GaAl4P3As2 in R3m, (11-20) surface, 7.9 Å film; PBEsol; CBM depth below vacuum 4.4 eV
cubic nickel disilicide (NiSi2) in Fm-3m, cubic, (111)-oriented surface, 12.4 Å thick; vdW-DF-cx; computed bandgap energy 0.0 eV
tetragonal Ni4ZnCdO8 in I-4, tetragonal; PET-OMat-S (machine-learned potential); Hill shear modulus 46.83 GPa; VRH Young's modulus 125.8 GPa; highest Gamma-point phonon wavenumber of the calculated cell 664.0 1/cm; E_mix (ref. Ni2ZnO4 and Ni2CdO4, both I41/a) 12.88 meV/atom; Poisson's ratio (Voigt–Reuss–Hill average) 0.343; isotropic aggregate VP 5.762 km s⁻¹
AlSb, neutral Al vacancy in a sheet, 36-atom cell, Al-rich; WC (remark: doubtful: it includes the strain energy of another functional's geometry); defect formation enthalpy ΔHf 0.0 eV
trigonal Ta3NbS8 in P-3m1, trigonal, isolated sheet, 3 monolayers; r²SCAN+D3(BJ); WF 5.3 eV
NaCl-type calcium selenide, (110)-oriented surface, 10.5 Å thick; HSE06; ionisation energy 4.8 eV
trigonal Ga2AlAs2Sb in P3m1, trigonal, Te_As center (next to 3 Al and 1 Ga), on 1 of 8 sublattice sites; revTPSS (remark: doubtful: it includes the strain energy of another functional's geometry); substitution energy 0.8 eV
monoclinic Bi3SbTe6 in Cm, monoclinic, isolated sheet, 1-layer; r²SCAN+D3(BJ)-ATM; ionisation energy 5.4 eV